An interstitial F atom complexed with an interstitial H atom in low quartz (silicon dioxide) (charge -1, spin 1/2, about C1 symmetry, nucleus: F with 1 Si at 1.70 Å, part of the defect, 2.55 Å from the atom with the most spin) was studied in DD-PBE0 on HSE06 geometries (remark: this charge is never the stable one), where its isotropic ¹⁹F hyperfine coupling constant equals 12.8 MHz, its anisotropic ¹⁹F hyperfine constant b (A∥ = a + 2b) equals 20.0 MHz and its N↑ − N↓ in the atom's Voronoi cell equals 0.008 electrons.